Computed values

rhombohedral MgHgS₂ (space group R3̄m, #166), at 2 GPa | PET-MAD-S 1.6+D3(BJ) (machine-learned potential) | volume: 22.6 Å³/atom
Pt4S5Se3 (space group Pm) | rVV10 | density of states within about 0.4 eV of the Fermi level: 0.187 states/eV per atom | shear modulus (Hill average): 33.18 GPa | Young's modulus (Hill average): 82.08 GPa | Poisson's ratio (Hill average): 0.237
tetragonal V₂W₂CN (space group I4̄m2, #119) | SevenNet-l3i5 (machine-learned potential) (remark: without LO-TO splitting) | highest zone-center phonon: 824 cm-1
tetragonal ZrNiCuSi₂ (space group I4̄m2, #119) | PBEsol | bulk modulus: 174 GPa
tetragonal Mg₂CuGaSe₄ (space group I4̄2m, #121), +2.4% uniaxial strain along [110], other dimensions held | r2SCAN | computed smallest direct gap: 1.317 eV
SrCu (space group R-3m) | HSE06 | volume: 32.3 Å³/atom
tetragonal YTaSb (space group P4/nmm, #129) | HSE06 | formation energy: -0.72 eV/atom
Sn2TiO4 (space group P-3m1) | PBEsol (remark: without LO-TO splitting) | highest zone-center phonon: 693 cm-1
HfZrAg (space group P4/nmm) | mBEEF | density of states within about 0.2 eV of the Fermi level: 0.868 states/eV per atom
tetragonal BaRhAl₆ (space group P4/mmm, #123) | r2SCAN | density of states within about 0.2 eV of the Fermi level: 0.364 states/eV per atom
trigonal Co₂Al₂Si (space group P3̄m1, #164) | HISS | bulk modulus: 192 GPa
orthorhombic ScLu₂TaO₇ (space group Cmcm, #63) | PBEsol | volume: 12.2 Å³/atom
monoclinic K₂HSI (space group P2₁/m, #11) | PBEsol | formation energy: -1.13 eV/atom
SrMgSi4 (space group P6/mmm) | r2SCAN | density of states within about 0.2 eV of the Fermi level: 0.444 states/eV per atom | Drude plasma energy (mean over directions): 6.524 eV | Drude plasma energy (in the basal plane): 7.395 eV | Drude plasma energy (along c): 4.282 eV | resistivity times mean free path, ρλ (mean over directions): 10.67 10⁻¹⁶ Ω m² | resistivity times mean free path, ρλ (in the basal plane): 8.533 10⁻¹⁶ Ω m²
orthorhombic Ca₂PtAu₅Al₄ (space group Cmmm, #65) | PBEsol (remark: doubtful) | density of states within about 0.4 eV of the Fermi level: 0.418 states/eV per atom
ScPt (space group Cmcm) | r2SCAN | lowest optical phonon at the zone centre (negative if imaginary): 78.74 cm⁻¹
monoclinic Cd₃Hg₃Se₂Te₃S (space group Cm, #8) | PET-OMAD-S (machine-learned potential) | formation energy: -0.31 eV/atom
BaSrRh2Co2As4 (space group C222) | PBEsol | longitudinal speed of sound in a polycrystal: 4.335 km/s | transverse speed of sound in a polycrystal: 2.330 km/s | elastic Debye temperature: 289.6 K
hexagonal NaBeAs (space group P6₃/mmc, #194) | r2SCAN | density: 3.188 g/cm³ | mean distance to the nearest neighbour: 2.508 Å | lattice constant a: 3.813 Å | lattice constant c: 8.846 Å | mean distance from the As site to its 3 nearest neighbours: 2.201 Å [expt.: density = 3.16 g/cm³ (Ni2In type, directly measured density), a = 3.82, c = 8.948 Å (Ni2In type, X-ray diffraction)]
rhombohedral Zn₃Al₂S₅Se (space group R3, #146) | MACE-MPA-0 (machine-learned potential) (remark: without LO-TO splitting) | highest zone-center phonon: 405 cm-1
rhombohedral Be₂CdZn₂S₅ (space group R3m, #160) | PBEsol (remark: without LO-TO splitting) | highest zone-center phonon: 625 cm-1
Cd2V2O7 (space group C2/m) | r2SCAN | bulk modulus: 95 GPa
tetragonal SrAgPdGe₂ (space group I4̄m2, #119) | r2SCAN | resistivity at 300 K: 19.6 μΩ cm
cubic Ni₄Mg₃In₅ (space group P4̄3m, #215) | PBEsol | Poisson's ratio (Hill average): 0.326 | longitudinal speed of sound in a polycrystal: 4.344 km/s | transverse speed of sound in a polycrystal: 2.207 km/s | elastic Debye temperature: 276.7 K
Na2MgSnTe4 (space group P2/m) | r2SCAN | mean distance from the Sn site to its 6 nearest neighbours: 2.980 Å
orthorhombic CoSi (cobalt monosilicide) (space group Pnma, #62), +2.4% biaxial strain in the (001) plane, other dimensions held | LDA (VWN) | density of states within about 0.2 eV of the Fermi level: 0.675 states/eV per atom
cubic Hf₃RuCN₃ (space group Pm3̄m, #221) | HSE06 | volume: 11.4 Å³/atom
rhombohedral ScAuTe₂ (space group R3̄m, #166) | GW (G₀W₀@HSE06) | computed smallest direct gap: 2.080 eV
orthorhombic V₆MoRh (space group Cmmm, #65) | optPBE-vdW | density of states within about 0.2 eV of the Fermi level: 0.868 states/eV per atom
trigonal TiCo₂P₂ (space group P3̄m1, #164) | r2SCAN | resistivity at 300 K: 27.9 μΩ cm
Pd7In (space group I4/mmm) | HSE06 | computed band gap: 0.00 eV
monoclinic MgCdV₂O₇ (space group C2, #5) | LDA | formation energy: -2.53 eV/atom